C2H6(ads) → C2H5(ads) + H(ads) on the Rh(111) surface was studied in harmonic transition-state theory on RPBE//rev-vdW-DF2 (remark: the reactant is unbound in this method, so this means little), where its log10(k1/s⁻¹), forward step, T = 200 °C equals 4.2, its log10(k1/s⁻¹), forward step, T = 300 °C equals 5.5 and its log10(k1/s⁻¹), forward step, T = 400 °C equals 6.5.